DFT results

crystal, symmetry, method, remark, energy of formation [eV per atom]
PbAl2TiO6, C2/c, rMS-RPBEl, doubtful: it includes the strain energy of another functional's geometry, -2.46